With HSE06 ΔSCF on r²SCAN+rVV10 geometries, we obtain for a Cl atom (in C3H7Cl2HfO; bonded to Hf; accepting an H bond from O; one of 2 alike) of the adsorbed product of the step O-HfCl3* + iPrOH → O-HfCl2(OiPr)* + HCl (earlier: HfCl4 binds at O-H and loses Cl as HCl) on hydroxylated α-cristobalite SiO2(101) (single silanols, 4.9 OH/nm²) (coverage 0.61 per nm²) (remark: not checked against measurements; the product may have lower forms) a Cl 2p3/2 CLS vs. Hf-bonded Cl in gas-phase HfCl4 of -1.37 eV.